Q: What does r2SCAN give for orthorhombic GaSi$_3$C$_3$N (C222$_1$)?
A: The magnetic moment per atom is 0.0 Bohr magnetons per atom.

Task: estimate the r2SCAN result for orthorhombic Mg$_{12}$TeS$_{11}$ (Pmmm).
Answer: average volume per atom 18 Å^3/atom

Q: What does r2SCAN give for triclinic Sn$_3$Be$_2$Se$_3$S$_3$Cl$_4$ (P$\bar{1}$)?
A: The magnetic moment per atom is 0.0 Bohr magnetons per atom.

Q: What does r2SCAN give for rhombohedral Ru$_2$Rh$_3$ intermetallic (R$\bar{3}$m)?
A: The compression modulus is 302 GPa.